Calculated properties

monoclinic NbSn2S4Se2 (C2/m, No. 12), atomically thin sheet, 2 layers thick by DFT-r2SCAN → electronic density of states near the Fermi level (within about 0.2 eV) 0.219 states/eV per atom
tetragonal NbPd2Al3(1 0 1) surface (P4/mmm, No. 123), 14.1 Å thin film by MS-PBEl → electronic density of states near the Fermi level (within about 0.2 eV) 0.400 states/eV per atom
RuNiCu2 (R3m) by SOGGA → electronic density of states near the Fermi level (within about 0.2 eV) 0.941 states/eV per atom, mean Fermi speed 3.365 10⁵ m/s
Sn2Si5C (Cm), (010) surface, 7.7 Å film by DFT (LDA) → electronic density of states near the Fermi level (within about 0.2 eV) 0.206 states/eV per atom
MoFe4 (I4/m) by optPBE-vdW → electronic density of states near the Fermi level (within about 0.2 eV) 0.736 states/eV per atom, spin polarization ratio near the Fermi energy 5.71 %, maximum site-projected spin moment 2.194 μ_B
CeGaO3 (Pnma), (001) surface, 8.1 Å film by optPBE-vdW → electronic density of states near the Fermi level (within about 0.2 eV) 1.141 states/eV per atom, spin polarization ratio near the Fermi energy 84.49 %, maximum site-projected spin moment 0.616 μ_B
orthorhombic Nb5Au (Cmmm, No. 65) by DFT-PBEsol → electronic density of states near the Fermi level (within about 0.2 eV) 0.895 states/eV per atom
cubic BaBi3(3 1 1) surface (Pm-3m, No. 221), 7.6 Å thin film by HSE12s (remark: doubtful) → electronic density of states near the Fermi level (within about 0.2 eV) 0.446 states/eV per atom
trigonal Fe2Ga2S5 (P-3m1, No. 164) by DFT (LDA) (remark: not the ground state) → electronic density of states near the Fermi level (within about 0.2 eV) 0.904 states/eV per atom, spin polarization ratio near the Fermi energy -63.98 %, maximum site-projected spin moment 3.017 μ_B
MgHf4N5, (001) slab, slab thickness ca. 9 Å, Miller indices {100} in the underlying cubic lattice, Ca substitution at the outermost Mg positions by DFT-r2SCAN → electronic density of states near the Fermi level (within about 0.2 eV) 0.198 states/eV per atom
tetragonal Ti3Au4 (I4/mmm, No. 139) by DFT-r2SCAN → electronic density of states near the Fermi level (within about 0.2 eV) 0.516 states/eV per atom, spin polarization ratio near the Fermi energy 9.16 %, maximum site-projected spin moment 0.544 μ_B
hexagonal HfMn6Sn6(10-11) surface (P6/mmm, No. 191), 12.2 Å thin film by DFT-PBEsol → electronic density of states near the Fermi level (within about 0.2 eV) 0.557 states/eV per atom, spin polarization ratio near the Fermi energy -1.12 %, maximum site-projected spin moment 2.905 μ_B
orthorhombic V3WRu2(0 1 0) surface (Cmmm, No. 65), 19.1 Å thin film by DFT-HSE06 → electronic density of states near the Fermi level (within about 0.2 eV) 0.493 states/eV per atom
Sr2PtI, (010) slab, about 9 Å thick, orientation given in the ordered crystal's axes, with bromine in place of the outermost iodine by SOGGA → electronic density of states near the Fermi level (within about 0.2 eV) 0.443 states/eV per atom
cubic Mn2FeGe (F-43m, No. 216) by DFT-r2SCAN → electronic density of states near the Fermi level (within about 0.2 eV) 0.578 states/eV per atom, mean Fermi speed 3.682 10⁵ m/s, spin polarization ratio near the Fermi energy 8.22 %, maximum site-projected spin moment 3.398 μ_B
ZrRuSb (F-43m) by DFT-r2SCAN → electronic density of states near the Fermi level (within about 0.2 eV) 1.304 states/eV per atom, mean Fermi speed 2.917 10⁵ m/s